Simulation summary

crystal; symmetry; case; functional; remark; result
(110)-oriented cubic PbMg3Ti4O12 surface; Im-3, no. 204; -; DFT (r2SCAN); -; E_surf 1.17 J/m²
orthorhombic TcBTeO8; C2221, no. 20; -; r2SCAN+rVV10; -; average volume per atom 14.3 Å3/atom
tetragonal Zr2CuAu3In2; P-4m2, no. 115; -; hybrid DFT (HSE06); -; enthalpy of formation -0.45 eV per atom
tetragonal BeAl2C2; P-4m2, no. 115; -; DFT (r2SCAN); -; "shear modulus of elasticity 143 GPa; Young's modulus of elasticity 335 GPa"
hexagonal Zr3WC4; P63/mmc, no. 194; -; DFT (r2SCAN); -; bulk modulus K 268 GPa
monoclinic Cu2In2Se3S; C2, no. 5; hydrogen at an interstitial site; a hydrogen-like model (on r2SCAN's band mass); a hydrogen-like estimate; "donor ionisation energy (E_C − E_D) 0.01 eV; deepest defect transition level, from the nearer of the VBM and CBM 0.01 eV"
(211)-oriented tetragonal Ag5Au4Al surface; P4/m, no. 83; slab: large; DFT (r2SCAN); -; "r2SCAN E_ad(H2O) -0.56 eV; r2SCAN E_ad(NH3) -0.85 eV; r²SCAN relative adsorption energy ΔΔE_ads(H2O − NH3) 0.29 eV"
(010)-oriented orthorhombic Y2Po3 surface; Fddd, no. 70; -; DFT (r2SCAN); -; E_surf 0.35 J/m²
monoclinic Ca2YGa3HfSi2O14; C2, no. 5; -; hybrid DFT (HSE06); -; magnetic moment 0.00 Bohr magnetons per atom
CsMo3Se3; P63/m; (31-40) surface; r2SCAN+rVV10; -; work function φ 3.11 eV
(110)-oriented monoclinic Mg3V2O8 surface; P21/c, no. 14; -; the study of adsorption in HSE06+D4 (starting from r2SCAN's structures); -; E_ads of OH (HSE06+D4) 2.16 eV
Pt6Sb; P63/m; -; DFT (r2SCAN); -; enthalpy of formation -0.06 eV per atom
hexagonal Hf18Si11N22; P-62m, no. 189; -; DFT (r2SCAN); -; enthalpy of formation -1.40 eV per atom
monoclinic Tl2Ba5Mn5(SO4)12; P2, no. 3; gap: own, wavelength: 589, thickness: 500; r2SCAN+U with independent particles and r2SCAN+U's gap; -; "variation of the optical absorption onset with polarisation 0.28 eV; α(589 nm) 0.07 per μm; theoretical maximum solar cell efficiency for a film 500 nm thick 2.6 %; high-frequency dielectric constant ε_∞ in the independent-particle approximation 2.92"
(011)-oriented monoclinic PdPtSi2 surface; P21/m, no. 11; -; the study of adsorption in HSE06 (starting from r2SCAN's structures); -; "hybrid-DFT (HSE06) adsorption energy for *H -0.82 eV; E_ads of CO (HSE06) -0.61 eV; HSE06 adsorption energy of H relative to that of CO -0.21 eV"
triclinic Pt4Br5F11; P1, no. 1; -; r2SCAN+rVV10; -; "ρ_calc 6.53 g/cm^3; signed distance to the hull of all other phases (positive above) 21 meV per atom; cohesive energy 3.16 eV per atom"
orthorhombic Lu2NiSn6; Cmmm, no. 65; -; DFT (r2SCAN); -; "ρ_calc 8.83 g/cm^3; signed distance to the hull of all other phases (positive above) 0 meV per atom; cohesive energy 4.01 eV per atom; DOS(E_F) 0.32 per eV per atom"
(100)-oriented rock-salt HoS surface; -; -; DFT (r2SCAN); -; adsorption energy of intact H2 (r²SCAN) -0.14 eV
monoclinic Mg29Hf6BiN4; P2/m, no. 10; -; DFT (r2SCAN); -; average volume per atom 20.6 Å3/atom
orthorhombic Hf3SiN; Cmcm, no. 63; -; DFT (r2SCAN); -; "ρ_calc 12.13 g/cm^3; signed distance to the hull of all other phases (positive above) -6 meV per atom; cohesive energy 6.96 eV per atom; DOS(E_F) 0.40 per eV per atom"
orthorhombic KCuTiSe2S; Cmcm, no. 63; -; DFT (r2SCAN); -; bulk modulus K 42 GPa
Pa2CCl; R-3m; -; r2SCAN+rVV10; -; "shear modulus of elasticity 72 GPa; Young's modulus of elasticity 178 GPa"
orthorhombic Ir15Ga16; Cmmm, no. 65; -; DFT (r2SCAN); -; average volume per atom 14.1 Å3/atom
orthorhombic FeAl3Si2; Pbcn, no. 60; -; DFT (r2SCAN); -; average vacancy-set energy 1.27 eV